DFT results

| Compound | Symmetry | System | Method | Remark | Result |
|---|---|---|---|---|---|
| tungsten (110) surface with adsorbed HCOO | - | 1.14 nm² cell | rev-vdW-DF2 | lies above a mixture of thinner and denser layers in rev-vdW-DF2 | WF at 2.6 per nm² 4.42 eV; q_Bader per adsorbate (average, 2.6 nm⁻²) -1.39 e; WF at 3.5 per nm² 3.77 eV; q_Bader per adsorbate (average, 3.5 nm⁻²) -0.70 e; WF at 5.3 per nm² 3.39 eV; q_Bader per adsorbate (average, 5.3 nm⁻²) -0.70 e |
| Co grown pseudomorphically on Rh(111) | - | 3 monolayers | r2SCAN+rVV10 | the slab's magnetism may be an artefact | WF 4.49 eV; minimum first-layer–substrate Rh distance 2.55 Å; first-layer Bader charge per atom 0.17 e; magnitude of the Hirshfeld spin population N↑ − N↓ per atom in the top layer 1.98 μ_B; d-band center (ε_d) of the topmost layer relative to E_F -1.81 eV |
| atomic I overlayer on the N-Ti co-terminated (100) face of TiN | - | 1.07 nm² cell | rev-vdW-DF2 | - | WF at 3.7 per nm² 5.60 eV; q_Bader per adsorbate (average, 3.7 nm⁻²) -0.47 e; WF at 4.7 per nm² 5.57 eV; q_Bader per adsorbate (average, 4.7 nm⁻²) -0.42 e; WF at 5.6 per nm² 5.56 eV; q_Bader per adsorbate (average, 5.6 nm⁻²) -0.39 e |
| molybdenum (110) surface with adsorbed NO | - | 1.12 nm² cell | rev-vdW-DF2 | at best metastable in rev-vdW-DF2; lies above a mixture of thinner and denser layers in rev-vdW-DF2 | WF at 15.2 per nm² 6.79 eV; q_Bader per adsorbate (average, 15.2 nm⁻²) -0.53 e |
| layer of Br adatoms on the Mo/N-terminated β-Mo₂N(001) surface | - | 1.08 nm² cell | rev-vdW-DF2 | - | WF at 8.3 per nm² 5.63 eV; q_Bader per adsorbate (average, 8.3 nm⁻²) -0.39 e; WF at 9.3 per nm² 5.61 eV; q_Bader per adsorbate (average, 9.3 nm⁻²) -0.37 e; WF at 11.1 per nm² 5.13 eV; q_Bader per adsorbate (average, 11.1 nm⁻²) -0.30 e |
| clean Ag(100) surface | - | 1.33 nm² cell | RPBE//r2SCAN+rVV10 | - | WF 4.05 eV |
| iridium (111) surface with adsorbed SiCl | - | 1.03 nm² cell | rev-vdW-DF2 | - | WF at 7.8 per nm² 4.85 eV; q_Bader per adsorbate (average, 7.8 nm⁻²) 1.06 e; WF at 8.7 per nm² 4.78 eV; q_Bader per adsorbate (average, 8.7 nm⁻²) 1.05 e; WF at 9.7 per nm² 4.57 eV; q_Bader per adsorbate (average, 9.7 nm⁻²) 1.04 e |
| NiSi2 | Fm-3m | free-standing 0.31 nm thick (111) film, 3 atomic layers, both faces Si-terminated and cut 0.78 Å above the next Ni layer | r2SCAN meta-GGA | this method missed its lab check on elements' work functions | work function Φ 4.43 eV |
| one Sn atom on free-standing monolayer 1H-TaS2 with O in place of one S of the upper face | - | where it lands from above, in a periodic sheet of 48 atoms | rev-vdW-DF2 | - | WF, atom side 5.40 eV |
| CH₃ adsorbate layer on the Si termination of ZrSi₂(021) (axis convention c < a < b) | - | 0.92 nm² cell | rev-vdW-DF2 | - | WF at 5.5 per nm² 3.71 eV; q_Bader per adsorbate (average, 5.5 nm⁻²) -0.67 e; WF at 6.6 per nm² 3.65 eV; q_Bader per adsorbate (average, 6.6 nm⁻²) -0.67 e; WF at 7.6 per nm² 3.65 eV; q_Bader per adsorbate (average, 7.6 nm⁻²) -0.67 e |
| adlayer of atomic Ru on Ru/Si-terminated CsCl-type RuSi(110) | - | 0.97 nm² cell | rev-vdW-DF2 | - | WF at 1.0 per nm² 4.81 eV; q_Bader per adsorbate (average, 1.0 nm⁻²) -0.67 e |
| CuAl₂ | I4/mcm | isolated [001] wire in vacuum, 1.35 nm in diameter,, 48 atoms per repeat, as Al32Cu16 | PBEsol on rescaled r2SCAN geometries | this method missed its lab check on elements' work functions; partly reconstructed from the ideal cut | work function Φ 4.24 eV |
| ruthenium (101̄5) surface with adsorbed NH | - | 1.35 nm² cell | rev-vdW-DF2 | - | WF at 8.9 per nm² 3.42 eV; q_Bader per adsorbate (average, 8.9 nm⁻²) -0.65 e; WF at 11.8 per nm² 3.09 eV; q_Bader per adsorbate (average, 11.8 nm⁻²) -0.65 e; WF at 14.8 per nm² 3.02 eV; q_Bader per adsorbate (average, 14.8 nm⁻²) -0.62 e |
| I adsorbed on clean Cu(110), coverage 2.8 nm⁻² | - | 0.72 nm² cell | RPBE//r2SCAN+rVV10 | r2SCAN+rVV10 missed its lab check on level shifts | WF 4.25 eV; work function change relative to the unmodified surface -0.05 eV |
| RhAl | Pm3̄m | isolated [111] wire in vacuum, 0.96 nm in diameter,, 28 atoms per repeat, as Al14Rh14 | r2SCAN meta-GGA | this method missed its lab check on elements' work functions | work function Φ 4.61 eV |
| adlayer of RuCp on Al-terminated RuAl(100) | - | 1.61 nm² cell | rev-vdW-DF2 | - | WF at 2.5 per nm² 3.66 eV; q_Bader per adsorbate (average, 2.5 nm⁻²) -1.61 e; WF at 3.1 per nm² 3.58 eV; q_Bader per adsorbate (average, 3.1 nm⁻²) -1.48 e; WF at 3.7 per nm² 3.49 eV; q_Bader per adsorbate (average, 3.7 nm⁻²) -1.39 e |
| pseudomorphic Ni film on the bare W-terminated WC(0001) surface | - | 3 monolayers | r2SCAN+rVV10 | - | WF 4.23 eV; minimum first-layer–substrate W distance 2.57 Å; first-layer Bader charge per atom -0.27 e; magnitude of the Hirshfeld spin population N↑ − N↓ per atom in the top layer 1.05 μ_B; d-band center (ε_d) of the topmost layer relative to E_F -1.80 eV |
| pseudomorphic Ru on Ir(100) | - | 2 monolayers | r2SCAN+rVV10 | - | WF 4.97 eV; minimum first-layer–substrate Ir distance 2.74 Å; first-layer Bader charge per atom 0.20 e; magnitude of the Hirshfeld spin population N↑ − N↓ per atom in the top layer 0.00 μ_B; d-band center (ε_d) of the topmost layer relative to E_F -1.44 eV |
| an adlayer of Cp on Ni/Si-terminated NiSi(010) (axes b < a < c) | - | 1.73 nm² cell | rev-vdW-DF2 | - | WF at 0.6 per nm² 4.53 eV; q_Bader per adsorbate (average, 0.6 nm⁻²) -1.72 e; WF at 1.2 per nm² 4.19 eV; q_Bader per adsorbate (average, 1.2 nm⁻²) -1.75 e; WF at 1.7 per nm² 3.86 eV; q_Bader per adsorbate (average, 1.7 nm⁻²) -1.65 e |
| an adlayer of CN on Si-terminated PtSi(011) (axes b < a < c) | - | 1.58 nm² cell | rev-vdW-DF2 | the surface itself rearranges; at best metastable in rev-vdW-DF2; a forced packing, past saturation | WF at 10.8 per nm² 8.62 eV; q_Bader per adsorbate (average, 10.8 nm⁻²) -0.64 e |
| platinum (111) substrate carrying an adsorbed layer of atomic iodine | - | 1.29 nm² cell | rev-vdW-DF2 | - | WF at 0.8 per nm² 5.51 eV; q_Bader per adsorbate (average, 0.8 nm⁻²) 0.18 e; WF at 1.6 per nm² 5.19 eV; q_Bader per adsorbate (average, 1.6 nm⁻²) 0.14 e; WF at 2.3 per nm² 4.95 eV; q_Bader per adsorbate (average, 2.3 nm⁻²) 0.12 e |
| CoSi | P2₁3 | free-standing (100) slab, 0.66 nm thick,, 12 atomic layers, both faces Co/Si-terminated and cut 0.87 Å above the next Co/Si layer, with 5.2 O atoms/nm² adsorbed in an ordered layer on the top face | PBEsol on rescaled r2SCAN geometries | this method missed its lab check on elements' work functions | average work function of the top and bottom surfaces 4.97 eV |
| CHC* adlayer on C49-TiSi₂(021) (Si termination, a < c < b) | - | 1.36 nm² cell | rev-vdW-DF2 | - | WF at 0.7 per nm² 4.84 eV; q_Bader per adsorbate (average, 0.7 nm⁻²) -1.93 e; WF at 3.7 per nm² 4.38 eV; q_Bader per adsorbate (average, 3.7 nm⁻²) -2.07 e |
| O adsorbed on clean Rh(100), coverage 7.0 nm⁻² | - | 1.15 nm² cell | r2SCAN+rVV10 | its electronic state is in doubt; this method missed its lab check on level shifts | WF 5.78 eV; work function change relative to the unmodified surface 0.57 eV |